[transition-state theory on ωB97M-V//r2SCAN+rVV10] amorphous SiO2 with 4.1 OH per nm², reaction O-H* + Ta(NtBu)(NMe2)3 → O-Ta(NtBu)(NMe2)2* + HNMe2 (Ta(NtBu)(NMe2)3 = (tert-butylimido)tris(dimethylamido)tantalum), 1.45 nm² cell, gas at 10 Pa (remark: r2SCAN+rVV10 missed its lab check on sticking probabilities; a lower path may exist; one patch of a glass that a learned potential made; the saddle may be that of another motion; the slab has a lower form): Arrhenius Ea of the reaction from the adsorbed state at 250 °C = 0.21 eV, log10 k_fwd (k_fwd in s⁻¹, adsorbed reactant) at 250 °C = 10.1, lg(k_rev/s⁻¹), T = 250 °C = 3.9, log10 of the fraction of impinging molecules that react at 250 °C = 0.0
[transition-state theory on ωB97M-V//r2SCAN+rVV10] β-Si3N4(0001) with 6.0 OH and 6.0 NH per nm², carrying the product of O-H* + MoO2(acac)2 → O-MoO2(acac)* + Hacac, reaction MoO2(acac)* + H2 → MoHO2* + Hacac, 1.50 nm² cell, gas at 10 Pa (remark: not checked against measurements; the slab has a lower form): Arrhenius Ea of the reaction from the adsorbed state at 250 °C = 1.39 eV, log10 k_fwd (k_fwd in s⁻¹, adsorbed reactant) at 250 °C = -3.8, lg(k_rev/s⁻¹), T = 250 °C = 9.2, activation energy from the local Arrhenius slope for gaseous product desorption at 250 °C = 0.70 eV, log10 k_des (k_des in s⁻¹) for the gaseous product at 250 °C = 11.5, log10 of the fraction of impinging molecules that react at 250 °C = -16.4
[transition-state theory on optB88-vdW//r2SCAN+rVV10] amorphous HfO2 with 6.7 OH per nm², reaction O-H* + MoCl5 → O-MoCl4* + HCl at a full inhibitor layer of acetic acid (bound by AcOH + OH* → C2H3O2* + H2O; 6.7 per nm²), less one molecule per cell,, 1.19 nm² cell, gas at 10 Pa (remark: not checked against measurements; a surface atom is drawn up, over an unknown barrier; from a constrained structure, not a true saddle; one patch of a glass that a learned potential made; with estimated vibrations): Arrhenius Ea of the reaction from the adsorbed state at 400 °C = 2.97 eV, log10 k_fwd (k_fwd in s⁻¹, adsorbed reactant) at 400 °C = -9.1, log10 of the fraction of impinging molecules that react at 400 °C = -17.5
[transition-state theory on optB88-vdW//r2SCAN+rVV10] clean (110) facet of W, reaction Hf(MeCp)2Me(OMe) → C14H19HfO* + H* (by C-H scission; Hf(MeCp)2Me(OMe) = methoxo(methyl)bis(methylcyclopentadienyl)hafnium) at a full inhibitor layer of butanal (bound by butanal → C4H7O* + ½ H2; 4.0 per nm²), less one molecule per cell,, 1.48 nm² surface unit cell, gas-phase pressure of 10 Pa (remark: not checked against measurements; with estimated vibrations): Arrhenius Ea of the reaction from the adsorbed state at 250 °C = 1.11 eV, log10 k_fwd (k_fwd in s⁻¹, adsorbed reactant) at 250 °C = 0.0, lg(k_rev/s⁻¹), T = 250 °C = 7.5, log10 of the fraction of impinging molecules that react at 250 °C = -7.2